First-principles data

| Formula | Space group | System | Functional | Remark | Result |
|---|---|---|---|---|---|
| ordered Hf0.5Zr0.5O2 | Pc | oxygen divacancy (VO–VO), on the O site with 2 Hf + 2 Zr neighbours at a mean 2.19 Å and the O site with 2 Hf + 2 Zr neighbours at a mean 2.19 Å, net spin 1 μB at charge +1 and 0 μB at charge 0, in a metastable form at charge +1 | DD-r2SCAN | such values missed their lab check | PL band width W(0 K) for electron capture by the +1 state 0.45 eV |
| diamond cubic Si | - | Al–Al complex (AlSi–AlSi), net spin 0 μB at charge 0 and 1 μB at charge -1 | r²SCAN | such values missed their lab check | PL band width W(0 K) for electron capture by the 0 state 0.18 eV |